Mg6CoVO8 (P4/mmm) by r2SCAN+U => gap slope with pressure -8.2 meV/GPa, calculated gap slope with log volume 1.41 eV, log moment slope with log volume 0.15, hydrostatic bulk modulus 172 GPa
CaTi2O5 (Cmcm) by r2SCAN => gap slope with pressure 20.7 meV/GPa, calculated gap slope with log volume -3.02 eV, calculated least direct gap slope with log volume -0.26 eV, hydrostatic bulk modulus 146 GPa
C6H6ClCuNO3 (P-1) by r2SCAN+rVV10 => gap slope with pressure -195 meV/GPa, calculated gap slope with log volume 3.13 eV, calculated least direct gap slope with log volume 3.14 eV, log moment slope with log volume 0.16, hydrostatic bulk modulus 16.1 GPa
C6H4Cl2N2Ni (Pnma) by r2SCAN+rVV10 => gap slope with pressure -103 meV/GPa, calculated gap slope with log volume 2.08 eV, calculated least direct gap slope with log volume 0.61 eV, log moment slope with log volume -0.02, hydrostatic bulk modulus 20.2 GPa
Na4Ga3Ge3O12I (P-43n) by r2SCAN => gap slope with pressure 78.7 meV/GPa, calculated gap slope with log volume -4.55 eV, calculated least direct gap slope with log volume -4.57 eV, hydrostatic bulk modulus 57.8 GPa
Cs2ZrIBr5 (I4mm) by r2SCAN+rVV10 => gap slope with pressure -102 meV/GPa, calculated gap slope with log volume 1.49 eV, calculated least direct gap slope with log volume 1.62 eV, hydrostatic bulk modulus 14.5 GPa
C16H11ClOSe (P-1) by r2SCAN+rVV10 => gap slope with pressure -88.3 meV/GPa, calculated gap slope with log volume 1.00 eV, calculated least direct gap slope with log volume 0.58 eV, hydrostatic bulk modulus 11.4 GPa
Ce3ThO8 (Pm-3m) by r2SCAN => gap slope with pressure 15.3 meV/GPa, calculated gap slope with log volume -2.94 eV, calculated least direct gap slope with log volume -3.13 eV, hydrostatic bulk modulus 193 GPa
ZnSe (P42/mnm) by r2SCAN => gap slope with pressure 66.3 meV/GPa, calculated gap slope with log volume -3.91 eV, calculated least direct gap slope with log volume -3.91 eV, hydrostatic bulk modulus 58.9 GPa; vs observed: ZnSe (F-43m): pressure slope of the gap 70 meV/GPa (direct gap E0); ZnSe (zincblende, F-43m): bulk modulus 62.4 GPa
K2MnP2O7 (P21/c) by r2SCAN+U => gap slope with pressure -15.6 meV/GPa, calculated gap slope with log volume 0.94 eV, calculated least direct gap slope with log volume 0.90 eV, log moment slope with log volume 0.01, hydrostatic bulk modulus 60.1 GPa
CaCl2·2H2O (Pbcn) by r2SCAN+rVV10 => gap slope with pressure 87.5 meV/GPa, calculated gap slope with log volume -1.50 eV, calculated least direct gap slope with log volume -1.50 eV, hydrostatic bulk modulus 17.2 GPa
lomonosovite (Na5Ti2Si2O9(PO4)) by r2SCAN => gap slope with pressure 17.7 meV/GPa, calculated gap slope with log volume -1.60 eV, calculated least direct gap slope with log volume -1.37 eV, hydrostatic bulk modulus 90.5 GPa
YCl4 (C2/m) by r2SCAN+rVV10 => gap slope with pressure 79.1 meV/GPa, calculated gap slope with log volume -0.44 eV, hydrostatic bulk modulus 5.5 GPa
SrY2TiN4 (Cmcm) by r2SCAN => gap slope with pressure 0.7 meV/GPa, calculated gap slope with log volume -0.09 eV, calculated least direct gap slope with log volume 0.55 eV, hydrostatic bulk modulus 132 GPa
Sm2Cu(SO4)2(TeO3)2 (P-1) by r2SCAN (remark: 4f levels left out; 4f moments left out) => gap slope with pressure 38.8 meV/GPa, calculated gap slope with log volume -2.08 eV, calculated least direct gap slope with log volume -2.11 eV, log moment slope with log volume -0.06, hydrostatic bulk modulus 53.6 GPa
SbO(SO4) (P-1) by r2SCAN => gap slope with pressure -4.3 meV/GPa, calculated gap slope with log volume 0.16 eV, calculated least direct gap slope with log volume -0.08 eV, hydrostatic bulk modulus 36.4 GPa
V2O2(AsO4) (P212121) by r2SCAN+U => gap slope with pressure -10.9 meV/GPa, calculated gap slope with log volume 1.36 eV, calculated least direct gap slope with log volume 1.06 eV, log moment slope with log volume 0.11, hydrostatic bulk modulus 125 GPa
hedyphane (Ca2Pb3(AsO4)3Cl) by r2SCAN => gap slope with pressure -34.9 meV/GPa, calculated gap slope with log volume 2.30 eV, calculated least direct gap slope with log volume 2.12 eV, hydrostatic bulk modulus 65.8 GPa
GaAl2VO6 (R3) by r2SCAN+U => gap slope with pressure -1.2 meV/GPa, calculated gap slope with log volume 0.29 eV, calculated least direct gap slope with log volume 0.56 eV, log moment slope with log volume 0.11, hydrostatic bulk modulus 238 GPa
Ba8Cr3N8 (C2/m) by r2SCAN => gap slope with pressure -0.6 meV/GPa, calculated gap slope with log volume 0.03 eV, calculated least direct gap slope with log volume 0.69 eV, log moment slope with log volume 0.96, hydrostatic bulk modulus 46.4 GPa
MgZn3Se4 (I-42m) by r2SCAN => gap slope with pressure 70.2 meV/GPa, calculated gap slope with log volume -4.27 eV, calculated least direct gap slope with log volume -4.27 eV, hydrostatic bulk modulus 60.8 GPa
Na3SbO3 (I-43m) by r2SCAN => gap slope with pressure -9.7 meV/GPa, calculated gap slope with log volume 0.44 eV, calculated least direct gap slope with log volume 0.46 eV, hydrostatic bulk modulus 45.7 GPa
Ba2CoF6 (I4/mmm) by r2SCAN+U => gap slope with pressure -17.0 meV/GPa, calculated gap slope with log volume 1.11 eV, calculated least direct gap slope with log volume 1.11 eV, log moment slope with log volume 0.02, hydrostatic bulk modulus 65.3 GPa
Na3ErCl6 (P21/c) by r2SCAN+rVV10 (remark: 4f levels left out) => gap slope with pressure -29.1 meV/GPa, calculated gap slope with log volume 0.73 eV, calculated least direct gap slope with log volume 0.75 eV, hydrostatic bulk modulus 25.0 GPa